{"compound": "GeAs2Te4", "space_group": "R-3m", "system": "Rh substituting for Te (3-fold site), 1 in 16", "method": "HSE06", "calculated widest gap near the Fermi level [eV]": 0.334, "calculated gap between filled and empty levels [eV]": 0.000}
{"compound": "ZrMoAl6", "space_group": "P4/mmm", "system": "Hf-for-Zr substitution, 1 out of 4", "method": "PBEsol", "density of states within about 0.4 eV of the Fermi level [states/eV per atom]": 0.408}
{"compound": "Mg2PdGa3", "space_group": "P63/mmc", "system": "(10-10) surface, 4.5 Å film", "method": "r2SCAN", "mean distance to the nearest neighbour [Å]": 2.721, "distance between the film's outermost nuclei [Å]": 3.506, "shortest distance between two atoms [Å]": 2.550}
{"compound": "SrCo2Ga2", "space_group": "I4/mmm", "system": "neutral Ga vacancy, 25-atom simulation cell", "method": "r2SCAN", "mean outward shift of the defect site's first shell of neighbours [Å]": -0.446, "largest shift of a host atom [Å]": 0.466}
{"compound": "Ag2In2Se3S", "space_group": "Pc", "method": "r2SCAN", "volume [Å³ per atom]": 27.2}
{"compound": "Pd3NiGe4", "space_group": "Pm", "method": "rev-vdW-DF2", "density of states within about 0.4 eV of the Fermi level [states/eV per atom]": 0.306}
{"compound": "Ca2Pd3", "space_group": "P4/mbm", "system": "(101) surface, 10.7 Å film", "method": "PBEsol", "density of states within about 0.2 eV of the Fermi level [states/eV per atom]": 0.371}
{"compound": "MnFe2Ni3", "space_group": "Amm2", "method": "LDA", "density of states within about 0.2 eV of the Fermi level [states/eV per atom]": 1.597, "spin polarisation near the Fermi level [%]": 11.44, "largest spin moment on one atom [μB]": 2.557}